Simulation summary

Within DFT (PBEsol), wurtzite AlN co-doped with Be (12.5% of cation sites) and Si (12.5% of cation sites) (zero pressure, single Al$_{36}$Be$_{6}$Si$_{6}$N$_{48}$ SQS realization, lowest switching path found with all atoms free to move independently, 48 f.u.) (remark: not checked against measurements) is found to have an activation barrier for ferroelectric switching of 76.0 meV per formula unit.
Within HSE06 on r2SCAN+rVV10 geometries, polar orthorhombic (Pca21) HfO$_{2}$ with Ta on 12.5% of the cation sites and N on 6.25% of the anion sites (zero external stress, single Hf$_{28}$Ta$_{4}$O$_{60}$N$_{4}$ SQS cell, concerted ferroelectric switching by O migration across the cation layers via Pbcm) (remark: not checked against measurements) is found to have an activation barrier for ferroelectric switching of 174.9 meV per formula unit.
Within r2SCAN+rVV10, polar orthorhombic (Pca21) ZrO$_{2}$ ((001)-oriented layer strained biaxially by 0%, whole-crystal polarization flip in which oxygen goes through the planes of metal atoms, by way of Pbcm) (remark: not checked against measurements) is found to have an activation barrier for ferroelectric switching of 131.6 meV per formula unit and a P$_{s}$ = ΔP/2 along the c axis of 66.4 μC/cm².
Within DFT (LDA), polar orthorhombic (Pca21) HfO2 with Y on 12.5% of the cation sites and Nb on 12.5% of the cation sites (stress-free, one quasi-random Hf24Y4Nb4O64 cell, uniform polarization reversal with oxygen crossing the cation planes, through Pbcm) (remark: not checked against measurements) is found to have an activation barrier for ferroelectric switching of 141.7 meV per formula unit, a relative energy of the reversed state (initial state = 0, dopants not redistributed) of 0.7 meV per formula unit and a P$_{s}$ = ΔP/2 along the c axis of 66.8 μC/cm².
vacancy-compensated Al-doped Pca2₁ Hf$_{0.5}$Zr$_{0.5}$O$_{2}$, Al on 6.25% of cation sites and vacancies on 1.56% of O sites (no applied stress, Hf$_{15}$Zr$_{15}$Al$_{2}$O$_{63}$ quasirandom supercell (one configuration), homogeneous reversal via polar-spacer layer interchange) was studied in DFT (LDA) (remark: not checked against measurements), where its activation barrier for ferroelectric switching equals 44.0 meV per formula unit, its relative energy of the reversed state (initial state = 0, dopants not redistributed) equals 26.8 meV per formula unit and its P$_{s}$ = ΔP/2 along the c axis equals 47.1 μC/cm².
polar orthorhombic (Pca21) HfO$_{2}$ ((011) orientation, +3% biaxial strain, uniform P reversal, +P → tetragonal → -P) was studied in r2SCAN+rVV10 (remark: not checked against measurements; the tetragonal structure is distorted), where its activation barrier for ferroelectric switching equals 61.4 meV per formula unit, its P$_{s}$ = ΔP/2 along the c axis equals 43.8 μC/cm² and its out-of-plane P$_{s}$ equals 30.0 μC/cm².
Within DFT (PBEsol), lanthanum-doped wurtzite Al$_{0.83}$Sc$_{0.17}$N (4.17% of cation sites) (zero external stress, single Al$_{38}$Sc$_{8}$La$_{2}$N$_{48}$ SQS cell, concerted ferroelectric switching via layered hexagonal geometry) (remark: not checked against measurements) is found to have an activation barrier for ferroelectric switching of 160.6 meV per formula unit, a relative energy of the reversed state (initial state = 0, dopants not redistributed) of 0.6 meV per formula unit and a P$_{s}$ = ΔP/2 along the c axis of 119.9 μC/cm².
wurtzite Al0.67Sc0.33N with Ga on 33.3% of the cation sites (stress-free, one quasi-random Sc16Al16Ga16N48 cell, uniform polarization reversal through the layered hexagonal structure) was studied in DFT (r2SCAN) (remark: not checked against measurements), where its activation barrier for ferroelectric switching equals 161.2 meV per formula unit and its relative energy of the reversed state (initial state = 0, dopants not redistributed) equals 0.5 meV per formula unit.
Within DFT (r2SCAN), vacancy-compensated Mg-doped Pca2₁ HfO$_{2}$, Mg on 3.12% of cation sites and vacancies on 1.56% of O sites (-2% biaxially strained (111) film, disorder represented by a single Hf$_{31}$MgO$_{63}$ SQS, concerted polarization flip via Pbcm as the oxygens pass between cations from one side of their plane to the other) (remark: not checked against measurements) is found to have an activation barrier for ferroelectric switching of 158.6 meV per formula unit, a relative energy of the reversed state (initial state = 0, dopants not redistributed) of 0.9 meV per formula unit and a P$_{s}$ = ΔP/2 along the c axis of 66.5 μC/cm².
polar orthorhombic (Pca21) HfO2 with In on 12.5% of the cation sites and Nb on 12.5% of the cation sites (stress-free, one quasi-random Hf24In4Nb4O64 cell, uniform polarization reversal with the polar and spacer layers swapping roles) was studied in r2SCAN+rVV10 (remark: not checked against measurements), where its activation barrier for ferroelectric switching equals 57.8 meV per formula unit, its relative energy of the reversed state (initial state = 0, dopants not redistributed) equals 0.5 meV per formula unit and its P$_{s}$ = ΔP/2 along the c axis equals 53.8 μC/cm².
Within r2SCAN+rVV10, vacancy-compensated Y-doped Pca2₁ Hf$_{0.5}$Zr$_{0.5}$O$_{2}$, Y on 6.25% of cation sites and vacancies on 1.56% of O sites ((111)-oriented film at +1% biaxial strain, single Hf$_{15}$Zr$_{15}$Y$_{2}$O$_{63}$ special quasirandom structure, lowest unconstrained polarization-switching path found for 32 formula units) (remark: not checked against measurements) is found to have an activation barrier for ferroelectric switching of 33.5 meV per formula unit.
lanthanum-doped wurtzite AlN (16.7% of cation sites) (zero external stress, single Al$_{40}$La$_{8}$N$_{48}$ SQS cell, concerted ferroelectric switching via layered hexagonal geometry) was studied in DFT (r2SCAN) (remark: not checked against measurements), where its activation barrier for ferroelectric switching equals 337.3 meV per formula unit, its relative energy of the reversed state (initial state = 0, dopants not redistributed) equals 11.1 meV per formula unit and its P$_{s}$ = ΔP/2 along the c axis equals 121.9 μC/cm².
Within HSE06 on r2SCAN+rVV10 geometries, vacancy-compensated Ca-doped Pca2₁ Hf$_{0.5}$Zr$_{0.5}$O$_{2}$, Ca on 3.12% of cation sites and vacancies on 1.56% of O sites ((111)-oriented film at +2% epitaxial strain, biaxial, one Zr$_{16}$Hf$_{15}$CaO$_{63}$ special quasirandom structure, uniform switching through the t-phase) (remark: not checked against measurements; the tetragonal structure is no minimum here, so the path may pass by others) is found to have an activation barrier for ferroelectric switching of 32.5 meV per formula unit.
vacancy-compensated Cd-doped Pca2₁ HfO$_{2}$, Cd on 3.12% of cation sites and vacancies on 1.56% of O sites (zero pressure, single Hf$_{31}$CdO$_{63}$ SQS realization, lowest switching path found with all atoms free to move independently, 32 f.u.) was studied in DFT (r2SCAN) (remark: not checked against measurements), where its activation barrier for ferroelectric switching equals 58.7 meV per formula unit.
vacancy-compensated Ca-doped Pca2₁ Hf$_{0.5}$Zr$_{0.5}$O$_{2}$, Ca on 6.25% of cation sites and vacancies on 3.12% of O sites (zero external stress, single Hf$_{15}$Zr$_{15}$Ca$_{2}$O$_{62}$ SQS cell, concerted ferroelectric switching by O migration across the cation layers via Pbcm) was studied in HSE06 on r2SCAN+rVV10 geometries (remark: not checked against measurements), where its activation barrier for ferroelectric switching equals 166.7 meV per formula unit.
Within DFT (r2SCAN), wurtzite AlN co-doped with Ca (16.7% of cation sites) and Hf (16.7% of cation sites) (zero pressure, single Al$_{32}$Ca$_{8}$Hf$_{8}$N$_{48}$ SQS realization, lowest switching path found with all atoms free to move independently, 48 f.u.) (remark: not checked against measurements) is found to have an activation barrier for ferroelectric switching of 36.7 meV per formula unit.
Within DFT (PBEsol), wurtzite GaN co-doped with Zn (16.7% of cation sites) and Ta (8.33% of cation sites) (zero pressure, single Ga$_{36}$Zn$_{8}$Ta$_{4}$N$_{48}$ SQS realization, lowest switching path found with all atoms free to move independently, 48 f.u.) (remark: not checked against measurements) is found to have an activation barrier for ferroelectric switching of 104.2 meV per formula unit.
Within HSE06 on r2SCAN+rVV10 geometries, polar orthorhombic (Pca21) HfO2 with Ba on 3.12% of the cation sites and compensating vacancies on 1.56% of the O sites ((001) film at 0% biaxial strain, one quasi-random Hf31BaO63 cell, uniform polarization reversal through the tetragonal structure) (remark: not checked against measurements; the tetragonal structure is distorted) is found to have an activation barrier for ferroelectric switching of 70.5 meV per formula unit.
Within r2SCAN+rVV10, polar orthorhombic (Pca21) ZrO2 with Y on 6.25% of the cation sites and compensating vacancies on 1.56% of the O sites ((111) film at -1% biaxial strain, one quasi-random Zr30Y2O63 cell, uniform polarization reversal with oxygen crossing the cation planes, through Pbcm) (remark: not checked against measurements) is found to have an activation barrier for ferroelectric switching of 127.8 meV per formula unit, a relative energy of the reversed state (initial state = 0, dopants not redistributed) of 5.0 meV per formula unit, a P$_{s}$ = ΔP/2 along the c axis of 65.8 μC/cm² and an out-of-plane P$_{s}$ of 38.8 μC/cm².
Ce-doped polar orthorhombic (Pca2_1) HfO$_{2}$ with Ce on 6.25% of cation sites, the dopants filling adjacent cation planes normal to the polar phase's c axis in turn (zero stress, Hf$_{30}$Ce$_{2}$O$_{64}$ supercell, lowest-energy unconstrained polarization switching path found for 32 formula units) was studied in HSE06 on r2SCAN+rVV10 geometries (remark: not checked against measurements), where its activation barrier for ferroelectric switching equals 72.6 meV per formula unit.
Within HSE06 on r2SCAN+rVV10 geometries, vacancy-compensated Sr-doped Pca2₁ HfO$_{2}$, Sr on 3.12% of cation sites and vacancies on 1.56% of O sites (+1% biaxially strained (111) film, disorder represented by a single Hf$_{31}$SrO$_{63}$ SQS, concerted polarization flip via Pbcm as the oxygens pass between cations from one side of their plane to the other) (remark: not checked against measurements) is found to have an activation barrier for ferroelectric switching of 190.6 meV per formula unit.
vacancy-compensated Co-doped Pca2₁ HfO$_{2}$, Co on 9.38% of cation sites and vacancies on 4.69% of O sites (no applied stress, one quasirandom Hf$_{29}$Co$_{3}$O$_{61}$ supercell, single-domain homogeneous reversal by way of the T phase (P4_2/nmc)) was studied in r2SCAN+rVV10 (remark: not checked against measurements), where its activation barrier for ferroelectric switching equals 21.5 meV per formula unit, its relative energy of the reversed state (initial state = 0, dopants not redistributed) equals 16.7 meV per formula unit and its P$_{s}$ = ΔP/2 along the c axis equals 42.3 μC/cm².
Within DFT (PBEsol), polar orthorhombic (Pca21) ZrO$_{2}$ with Y on 6.25% of the cation sites and F on 3.12% of the anion sites (zero pressure, single Zr$_{30}$Y$_{2}$O$_{62}$F$_{2}$ SQS realization, lowest switching path found with all atoms free to move independently, 32 f.u.) (remark: not checked against measurements; its saddle is one of uniform reversal) is found to have an activation barrier for ferroelectric switching of 39.5 meV per formula unit.
indium-doped wurtzite AlN (4.17% of cation sites) (zero external stress, single Al$_{46}$In$_{2}$N$_{48}$ SQS cell, concerted ferroelectric switching via layered hexagonal geometry) was studied in DFT (LDA) (remark: not checked against measurements), where its activation barrier for ferroelectric switching equals 217.3 meV per formula unit, its relative energy of the reversed state (initial state = 0, dopants not redistributed) equals 0.0 meV per formula unit and its P$_{s}$ = ΔP/2 along the c axis equals 135.1 μC/cm².